Calculated properties

| crystal | space group | case | functional | remark | result |
|---|---|---|---|---|---|
| trigonal ordered W<sub>0.5</sub>Mo<sub>0.5</sub>Al<sub>5</sub> | P312, #149 | zinc incorporated on the aluminum sublattice (site 3 of 5), 1 in 30 | DFT (LDA) | - | ΔE<sub>sub</sub> 0.35 eV |
| V2CP MAX phase | P63/mmc | - | DFT-PBEsol | - | cell volume per atom 10.8 Å3/atom |
| trigonal AlGa<sub>5</sub>P<sub>6</sub> | P31m, #157 | - | HSE06+D3(BJ) | doubtful: it includes the strain energy of another functional's geometry | GaP–AlP mixing energy (P63mc endmembers as reference) 1.553 meV per atom |
| HfZrCN | R3m | (11-20) surface, 4.9 Å film | DFT-PBEsol | - | work function φ 3.00 eV |
| cubic ordered Na<sub>0.5</sub>Li<sub>0.5</sub>Ag<sub>3</sub>I<sub>4</sub> | F-43m, #216 | - | PBE+D3(BJ) | - | directionally averaged hole effective mass (harmonic mean) 0.547 m_e |
| monoclinic ordered Ge<sub>0.1</sub>Si<sub>0.9</sub> | Cm, #8 | neutral silicon vacancy (site 7 of 9), 30-atom cell | DFT-PBE | - | average outward breathing displacement of the defect's nearest neighbours -0.174 Å; maximum atomic displacement in the host lattice 0.309 Å |
| monoclinic TiGe<sub>2</sub>O<sub>6</sub> | C2, #5 | - | DFT-PBEsol | - | formation energy per atom -2.08 eV atom⁻¹ |
| tetragonal BeFeNi<sub>2</sub> | P4/mmm, #123 | - | DFT-PBE | - | cell length a 2.531 Å; lattice constant c 6.305 Å; ρ 7.490 g/cm3; average nearest-neighbor distance ⟨d<sub>NN</sub>⟩ 2.323 Å; closest atom–atom distance 2.256 Å |